trigonal GdIn<sub>3</sub>O<sub>6</sub> (P-3m1, trigonal)
functional: r2SCAN
formation energy: -2.25 eV/atom

Re3PN (Cmcm)
functional: r2SCAN
density ρ: 16.29 g/cm³
E<sub>compound</sub> − E<sub>competing</sub> phases: 450 meV per atom
cohesive energy: 5.95 eV/atom
DOS at E<sub>F</sub>: 0.49 per eV per atom

orthorhombic K<sub>2</sub>Te<sub>5</sub> (Cmce, orthorhombic)
functional: HSE06
calculated smallest direct gap: 0.60 eV

Zr4Tc4Si7 (I4/mmm)
functional: r2SCAN
formation energy: -0.75 eV/atom

rhombohedral LiAs<sub>4</sub>O<sub>6</sub>Cl (R-3m, rhombohedral)
functional: r²SCAN+rVV10
average volume per atom: 17.3 Å³ per atom

monoclinic Mn<sub>2</sub>CrHf<sub>2</sub>N<sub>5</sub> (C2/m, monoclinic)
functional: r2SCAN
density ρ: 9.04 g/cm³
E<sub>compound</sub> − E<sub>competing</sub> phases: 32 meV per atom
cohesive energy: 5.87 eV/atom

tetragonal KSrRuO<sub>4</sub> (P4/nmm, tetragonal), double counting: following, kelvin: 600
functional: PBEsol+DMFT at 600 K, paramagnetic
DMFT band gap in the paramagnetic phase: 0.0 eV
largest PM-state long-lived site magnetic moment along one axis calculated with DMFT: 2.0 μB
maximum DMFT instantaneous local moment √⟨m_z²⟩: 2.42 μB

LiAl(SO4)2 (P-4)
functional: PBE0
net magnetization: 0.00 μB/atom

tetragonal RbTlCl<sub>4</sub> (I4<sub>1</sub>/a, tetragonal)
functional: PBE
formation energy: -1.20 eV/atom

orthorhombic Cs<sub>2</sub>HgPb (Cmcm, orthorhombic)
functional: r2SCAN
net magnetization: 0.00 μB/atom

orthorhombic sodium metatantalate (Pnma, orthorhombic), metal: Na
functional: r2SCAN
reductive stability limit versus sodium metal: 0.48 V
theoretical Na capacity of the first reduction plateau: 133 mAh/g
oxidative stability limit versus sodium: 3.54 V
Q<sub>ox</sub> (first step, Na extraction): 53 mAh/g

hexagonal Ta<sub>5</sub>NiGa<sub>3</sub> (P6<sub>3</sub>/mcm, hexagonal)
functional: r²SCAN+rVV10
density ρ: 13.71 g/cm³
E<sub>compound</sub> − E<sub>competing</sub> phases: 90 meV per atom
cohesive energy: 6.47 eV/atom
DOS at E<sub>F</sub>: 0.59 per eV per atom

rhombohedral Li<sub>7</sub>N<sub>2</sub>F (R3m, rhombohedral)
functional: r2SCAN
formation energy: -0.92 eV/atom

NaYF4 (I41/amd)
functional: HSE06
calculated smallest direct gap: 9.23 eV
density ρ: 3.94 g/cm³
E<sub>compound</sub> − E<sub>competing</sub> phases: -35 meV per atom
experiment: NaYF4 (β, fluorite structure, Fm-3m): density = 3.87 g/cm³ (298 K)

tetragonal PbPdF<sub>4</sub> (I4/mcm, tetragonal)
functional: r2SCAN
shear modulus G: 18 GPa
elastic modulus (E): 50 GPa

rhombohedral Na<sub>3</sub>BiZnS<sub>4</sub> (R3m, rhombohedral)
functional: DD-r²SCANH with spin-orbit coupling
calculated band gap: 1.89 eV

KLi2BaTe4 (I4mm)
functional: r2SCAN
bulk modulus K: 26 GPa

monoclinic As<sub>4</sub>S<sub>7</sub> (C2/m, monoclinic)
functional: r²SCAN+D4
net magnetization: 0.00 μB/atom

rhombohedral sodium tetrafluoroferrate(III) (R-3, rhombohedral)
functional: r2SCAN
formation energy: -2.75 eV/atom

BiCdO2I (C2/m)
functional: r²SCAN+rVV10
average volume per atom: 21.8 Å³ per atom

6H-Ba<sub>4</sub>Sb<sub>2</sub>O<sub>9</sub>
functional: r2SCAN
average volume per atom: 17.6 Å³ per atom

rhombohedral beryllium carbonate (R3, rhombohedral)
functional: HSE06
formation energy: -1.87 eV/atom
experiment: BeCO3 (phase not stated): formation enthalpy = -245 kcal/mol (298.15 K)

tetragonal KMnBr<sub>4</sub> (I4<sub>1</sub>/a, tetragonal)
functional: r2SCAN
net magnetization: 0.00 μB/atom

trigonal Ag<sub>2</sub>HfF<sub>6</sub> (P-3m1, trigonal)
functional: PBE
net magnetization: 0.00 μB/atom

triclinic PaXeF<sub>9</sub> (P-1, triclinic)
functional: r²SCAN+D4
calculated band gap: 3.31 eV

triclinic CuCdCl<sub>4</sub>·4H<sub>2</sub>O (P-1, triclinic)
functional: r²SCAN+rVV10
density ρ: 2.93 g/cm³
E<sub>compound</sub> − E<sub>competing</sub> phases: -12 meV per atom
cohesive energy: 3.36 eV/atom

tetragonal LaPdGa (I4<sub>1</sub>md, tetragonal)
functional: r2SCAN
average volume per atom: 23.4 Å³ per atom

rhombohedral Cs<sub>2</sub>InIO<sub>6</sub> (R-3m, rhombohedral)
functional: r²SCAN+rVV10
formation energy: -1.28 eV/atom

potassium dawsonite (KAl(CO<sub>3</sub>)(OH)<sub>2</sub>)
functional: r²SCAN+rVV10
average volume per atom: 10.3 Å³ per atom

tetragonal WReAl<sub>2</sub> (P4mm, tetragonal)
functional: r2SCAN
net magnetization: 0.00 μB/atom

Mg2ZnWO6 (R3)
functional: r²SCANh
calculated band gap: 4.30 eV

monoclinic Ca<sub>2</sub>GeSiN<sub>4</sub> (Pc, monoclinic)
functional: the Wannier-Mott model (on r²SCAN's masses and permittivity)
remark: by the Wannier-Mott model
calculated exciton binding energy included in the optical gap: 0.19 eV